DFT results

With r2SCAN, we obtain for anti-CdI2-type W₂C a mass per unit volume of 16.82 g/cm3, an E_compound − E_competing phases of 184 meV/atom, a cohesive energy E_c of 7.78 eV/atom and a density of states at the Fermi level of 0.45 per eV per atom. Experiment gives W2C (P-3m1) a density of 17.2 g/cm³ (Mo2C type, pycnometer). Experiment gives W2C (hexagonal) a cohesive energy of 8.44 eV per atom (atomization energy from thermochemical data at 298 K).
Calculations on tetragonal NaBeP (P4/nmm) with r2SCAN+rVV10 yield a mass per unit volume of 2.24 g/cm3, an E_compound − E_competing phases of 20 meV/atom and a cohesive energy E_c of 3.43 eV/atom.
Calculations on D03 Ni₃Sb with r2SCAN yield a mass per unit volume of 9.81 g/cm3, an E_compound − E_competing phases of 68 meV/atom, a cohesive energy E_c of 4.19 eV/atom and a density of states at the Fermi level of 0.61 per eV per atom.
Calculations on triclinic LaTe₂O₅Cl (P1̄) with r2SCAN+rVV10 yield a mass per unit volume of 5.31 g/cm3 and a cohesive energy E_c of 4.73 eV/atom.
With r2SCAN+D4, we obtain for rhombohedral CdUO₄ a mass per unit volume of 9.18 g/cm3 and an E_compound − E_competing phases of 6 meV/atom.
Calculations on orthorhombic BeSiF₆ (Imm2) with r2SCAN yield a mass per unit volume of 2.77 g/cm3.
With optB86b-vdW, we obtain for alpha-GeTe a mass per unit volume of 6.07 g/cm3 and an E_compound − E_competing phases of -56 meV/atom. In experiments on GeTe (R3m), the density is 6.17 g/cm³ (single crystal, 298 K).
Calculations on monoclinic NaWO₃F (P2₁) with r2SCAN+rVV10 yield a mass per unit volume of 5.98 g/cm3, an E_compound − E_competing phases of 2 meV/atom and a cohesive energy E_c of 5.72 eV/atom.
With r2SCAN, we obtain for tetragonal ZrNbCN (P4/mmm) a mass per unit volume of 7.46 g/cm3, an E_compound − E_competing phases of 55 meV/atom, a cohesive energy E_c of 7.36 eV/atom and a density of states at the Fermi level of 0.36 per eV per atom.
With r2SCAN, we obtain for cubic Tc₃Mn (Pm3̄m) a mass per unit volume of 10.44 g/cm3, a cohesive energy E_c of 5.44 eV/atom and a density of states at the Fermi level of 0.726 per eV per atom.
Calculations on cubic CuTe (F4̄3m) with r2SCAN+rVV10 yield a mass per unit volume of 6.48 g/cm3, an E_compound − E_competing phases of 38 meV/atom, a cohesive energy E_c of 3.35 eV/atom and a density of states at the Fermi level of 0.71 per eV per atom. Experiment gives CuTe (Pmmn) a cohesive energy of 578 kJ/mol (heats of formation). Experiment gives CuTe (orthorhombic, Pmmn) a density of 7.09 g/cm³ (298 K).
With r2SCAN, we obtain for orthorhombic HfTiBN (Cmcm) a mass per unit volume of 9.41 g/cm3, an E_compound − E_competing phases of 9 meV/atom, a cohesive energy E_c of 6.95 eV/atom and a density of states at the Fermi level of 0.34 per eV per atom.
With r2SCAN+rVV10, we obtain for tetragonal Cs₃PdH₃ (P4/mmm) a mass per unit volume of 4.38 g/cm3, an E_compound − E_competing phases of 46 meV/atom and a cohesive energy E_c of 2.24 eV/atom.
With r2SCAN, we obtain for cubic PaGa₃ (Pm3̄m) a mass per unit volume of 9.37 g/cm3, an E_compound − E_competing phases of 18 meV/atom, a cohesive energy E_c of 4.11 eV/atom and a density of states at the Fermi level of 1.14 per eV per atom.
Calculations on rhombohedral NaCa₃SbO₆ (R3̄c) with r2SCAN yield a mass per unit volume of 4.20 g/cm3, an E_compound − E_competing phases of -3 meV/atom and a cohesive energy E_c of 5.06 eV/atom.
Calculations on Cs2KAsCl6 (Fm-3m) with r2SCAN+rVV10 yield a mass per unit volume of 3.11 g/cm3, an E_compound − E_competing phases of 32 meV/atom and a cohesive energy E_c of 3.13 eV/atom.
Calculations on rhombohedral PbCd(CO₃)₂ (R3̄) with r2SCAN yield a mass per unit volume of 5.59 g/cm3, an E_compound − E_competing phases of 16 meV/atom and a cohesive energy E_c of 5.10 eV/atom.
Calculations on ZnO2 (Pa-3) with r2SCAN yield a mass per unit volume of 5.59 g/cm3, an E_compound − E_competing phases of 213 meV/atom and a cohesive energy E_c of 3.27 eV/atom. Experimentally, it has a density of 5.6 g/cm³ (cubic, X-ray density, Z = 4).
Calculations on cubic NaTl₂ScF₆ (Fm3̄m) with r2SCAN yield a mass per unit volume of 6.22 g/cm3, an E_compound − E_competing phases of -37 meV/atom and a cohesive energy E_c of 4.57 eV/atom.
With r2SCAN, we obtain for CaZn4O5 (Cm) a mass per unit volume of 4.98 g/cm3, an E_compound − E_competing phases of 71 meV/atom and a cohesive energy E_c of 4.10 eV/atom.
Calculations on LiMg2SbTe (P3m1) with r2SCAN+rVV10 yield a mass per unit volume of 4.05 g/cm3, an E_compound − E_competing phases of 55 meV/atom and a cohesive energy E_c of 2.88 eV/atom.
With r2SCAN, we obtain for Ta2P (Pnnm) a mass per unit volume of 13.76 g/cm3, an E_compound − E_competing phases of -29 meV/atom, a cohesive energy E_c of 7.25 eV/atom and a density of states at the Fermi level of 0.39 per eV per atom.
With r2SCAN+rVV10, we obtain for rhombohedral CsAgF₆ (R3̄) a mass per unit volume of 4.45 g/cm3, an E_compound − E_competing phases of -39 meV/atom and a cohesive energy E_c of 2.72 eV/atom.
Calculations on monoclinic Pb₃(CN₂)S₂ (C2/m) with r2SCAN+rVV10 yield a mass per unit volume of 6.80 g/cm3 and a cohesive energy E_c of 4.31 eV/atom.